Formula	Symmetry	Method	Quadrupole coupling size (Os) [MHz]	Highest NQR line (Os) [MHz]
NaHg₂OsO₄	I4̄m2	r2SCAN+rVV10	437	219